Simulation summary

Task: estimate the r²SCAN+rVV10 result for one H2 molecule in Al₂O₃ (amorphous) (bottleneck site of one supercell, within a ring formed by 4 Al and 4 O atoms, centred 1.73 Å from the closest atom of the undistorted network, shortest contact H···Al = 1.83 Å) (remark: not checked against measurements; a learned potential made the glass).
Answer: barrier to permeation (highest point of the easiest path through the glass, relative to the free gas) 2.27 eV, barrier to diffusion (highest point of the easiest path through the glass, relative to the lowest site) 2.19 eV and zero-point correction to the barrier to permeation 0.26 eV